Calculated properties

When Fe3 Ga1 Si2 (P6/mmm) is calculated with BEEF-vdW, the formation energy is -0.27 eV per atom. When Al1 Ga1 In2 S4 (I-4) is calculated with PET-MAD-S 1.6 (machine-learned potential), the lowest optical-branch frequency at the BZ center (negative for an imaginary mode) is 31.47 1/cm. We ran DFT-PBEsol on Al2SbAs (P-4m2) (1 + 1 superlattice) and found that its atomic volume is 25.9 Å^3/atom. We ran DFT-PBEsol on Cd2 Hg2 Te5 Zn1 (R3m) and found that its C44 is 13.36 GPa, its Poisson's ratio (Voigt–Reuss–Hill average) is 0.342, its aggregate compressional wave velocity V_P is 3.065 km/s, its aggregate shear-wave velocity V_S is 1.501 km/s and its elastic Debye temperature θ_D is 156.5 K. We ran DFT-r2SCAN on Al2 S5 Se1 Zn3 (R3) (under biaxial strain of -1.5% in the (0001) plane) and found that its ε_⊥ (normal to the (0001) plane) is 0.742 %. When N3 O2 S1 Sc6 (C2/m) is calculated with DFT-PBEsol, the aggregate compressional wave velocity V_P is 8.830 km/s, the aggregate shear-wave velocity V_S is 5.301 km/s and the elastic Debye temperature θ_D is 762.8 K. We ran DFT-HSE06 on Ni2 Sc2 Si1 (Immm) ((001)-plane biaxial strain: -2.25%, cell clamped out of plane) and found that its lowest optical-branch frequency at the BZ center (negative for an imaginary mode) is 173.5 1/cm. We ran DFT-r2SCAN on Ti2AlSiGe (Imm2) and found that its atomic volume is 15.4 Å^3/atom. We ran GAM on Ba1 Sn2 (P-3m1) and found that its lowest optical-branch frequency at the BZ center (negative for an imaginary mode) is 68.67 1/cm. We ran DFT-r2SCAN on Co4 Ni1 Pd3 (C222) and found that its electronic DOS in a window of about ±0.2 eV centered on the Fermi energy is 0.749 states/eV per atom, its spin polarisation in the vicinity of the Fermi level is -67.86 % and its largest atomic spin magnetic moment is 2.124 μ_B. When InAlPAs (R3m) (+1% biaxial strain in the (0001) plane, other dimensions held) is calculated with PBEsol+D3(BJ), the calculated direct band gap is 1.177 eV. We ran DFT-PBEsol on C5 Mo2 Si2 Ta1 (P3m1) and found that its electronic DOS in a window of about ±0.2 eV centered on the Fermi energy is 0.433 states/eV per atom, its polycrystalline shear modulus in the Voigt-Reuss-Hill approximation is 73.56 GPa, its Hill Young's modulus E_H is 198.9 GPa, its C11 is 340.6 GPa, its C12 is 129.3 GPa and its C13 is 165.4 GPa.